Calculated properties

- Mn3Cu4Ge2 (space group P-62m): DFT-r2SCAN V/N 13.3 Å³/atom
- ZrOF2 (space group Pnna): DFT-r2SCAN V/N 17.9 Å³/atom
- CoSbSe (space group P2/m): DFT-r2SCAN V/N 18.9 Å³/atom
- Y2Cu5Ga5 (space group Pmmm): DFT-r2SCAN V/N 16.0 Å³/atom